| formula | symmetry | system | theory | remark | result |
|---|---|---|---|---|---|
| Co1 Ta2 Ti2 | I4/mmm | neutral cobalt on the tantalum site, 25-atom supercell, referenced to the pure elements | r2SCAN meta-GGA | doubtful | formation energy -0.56 eV |
| scheelite thulium vanadate | - | - | TM | - | largest spin moment on one atom 1.890 μB |
| Hf2 S5 Te3 Zr2 | P1 | neutral missing tellurium atom (site 3 of 3), 24-atom supercell, referenced to the pure elements | rev-vdW-DF2 | - | formation energy 2.99 eV |
| BaReF6 | R-3m | - | DFT (PBEsol) | - | lattice constant a 7.462 Å; lattice constant c 7.331 Å |
| K4BaU3O12 | Im-3m | Pu substituting for U, 1 in 6 | DFT (PBEsol) | - | net spin moment of the cell 2 μB |
| Cd1 O7 Zn6 | C2 | - | HSE06 hybrid DFT | - | lattice constant a 10.35 Å; lattice constant b 4.646 Å; lattice constant c 7.336 Å; β of the conventional cell 98.21 ° |
| Sc6SnGeS4 | C2/m | - | HSE12s | - | computed band gap 0.00 eV |
| 2H-TaSe2 | P63/mmc | Sc substituting for Ta, 1 in 8 | r²SCAN+D3(BJ) | doubtful: the cells may differ in a second way, such as a distortion that only some of them made, so their differences needn't come from the stated change | density of states within about 0.4 eV of the Fermi level 0.439 states/eV per atom |
| Ce1 Ni9 Si2 | I4$_{1}$/amd | substitutional platinum impurity at the nickel site (12-fold site), substitution level 1/18 | SevenNet-l3i5 (machine-learned potential) | - | substitution energy -0.51 eV |
| Ti5ZnSb2 | I4/mcm | (101) surface, 11.4 Å film | r2SCAN meta-GGA | - | surface energy 1.63 J/m² |
| ZnIn2S2Se2 | P1 | As substituting for Se (site 2 of 2), 1 in 10 | r²SCAN+D4 | - | net spin moment of the cell 1 μB; largest spin moment on one atom 0.434 μB |
| Ge2 Ir1 Ti2 | C2/m | (001)-oriented surface, 8.4 Å slab | HSE06 hybrid DFT | - | computed band gap 0.00 eV |